Simulation summary

formula	space group	case	theory	remark	specific surface energy [J/m2]
rhombohedral MgSc2MnO6	R-3	(11-20) slab, 7.9 Å film	HSE06	-	1.34
orthorhombic CoGe	Pnma	(1 0 0) slab, 5.4 Å film	r2SCAN	doubtful: the reference from which the result counts may be unsound	1.86
tetragonal Au4Si	I-42m	(1 1 0) slab, 15.9 Å film	PET-MAD-S 1.6 (machine-learned potential)	-	0.85
orthorhombic AgCuAu2Sn2	Cmme	(1 1 0) slab, 5.3 Å film	HSE06	doubtful: it includes the strain energy of another functional's geometry	0.58